Calculated properties

Formula; Method; Energy barrier [eV]; Energy of products relative to reactants [eV]
exchange between CF₂ and H₃Si–OCF₃; CCSD(T) at the basis limit; 1.598; -0.414
loss of COF₂ from H(H₃C)₂Si–OCF₃; OrbMol (a learned potential, on PBE0 structures); 1.435; 0.014
HCOF exchanging with F2(H3C)Si-OCF3; OrbMol (a learned potential, on PBE0 structures); 1.437; -0.362
loss of CO₂ from H₃Si–OCOF; OrbMol (a learned potential, on PBE0 structures); 0.968; -0.872